Calculated properties

Cr2Co3Ir3 (Fmmm) / BLYP (remark: doubtful: it includes the strain energy of another functional's geometry) / CrIr3–CrCo3 mixing energy (Pm-3m endmembers as reference) -49.57 meV atom⁻¹